tetragonal TiSiO4 (I-4), +1.5% isotropic strain within the (001) plane by G0W0+BSE → electron–hole binding energy of the lowest direct excitonic state 2.291 eV, spectral position of the lowest-energy bright exciton 5.896 eV, refractive index n at 589 nm with electron-hole interaction 1.601
NaN3 (I4/mcm) by HSE06+BSE → electron–hole binding energy of the lowest direct excitonic state 2.256 eV, refractive index n at 589 nm with electron-hole interaction 1.876 [lab value: NaN3 (R-3m): refractive index 1.38 (in the basal plane)]
cubic Ca6HfO8 (Fm-3m) by HSE06+BSE → electron–hole binding energy of the lowest direct excitonic state 0.775 eV, spectral position of the lowest-energy bright exciton 5.133 eV, refractive index n at 589 nm with electron-hole interaction 1.891
orthorhombic Ga2Sc2BN5 (Imm2), at the lattice parameters of Ga2Al2BN5 by HSE06+BSE → electron–hole binding energy of the lowest direct excitonic state 0.284 eV, refractive index n at 589 nm with electron-hole interaction 2.524
thortveitite (Sc2Si2O7) (C2/m), +2.4% isotropic strain within the (001) plane by HSE06+BSE → electron–hole binding energy of the lowest direct excitonic state 1.192 eV, spectral position of the lowest-energy bright exciton 5.580 eV, refractive index n at 589 nm with electron-hole interaction 1.876 [lab value: unstrained Sc2Si2O7 (thortveitite, C2/m): refractive index 1.809 (single crystal, at 589 nm, greatest principal value)]
cubic LaInF6 (Fm-3m) by HSE06+BSE (remark: doubtful) → electron–hole binding energy of the lowest direct excitonic state 2.393 eV, spectral position of the lowest-energy bright exciton 6.142 eV, refractive index n at 589 nm with electron-hole interaction 1.482
BAsO4 (F-43m) by HSE06+BSE → electron–hole binding energy of the lowest direct excitonic state 1.825 eV, refractive index n at 589 nm with electron-hole interaction 1.587 [lab value: BAsO4 (tetragonal, I-4): refractive index 1.68 (at 589 nm)]
K2SiCl6 (Fm-3m), on the lattice of Rb2SiCl6 by HSE06+BSE → electron–hole binding energy of the lowest direct excitonic state 1.594 eV, refractive index n at 589 nm with electron-hole interaction 1.787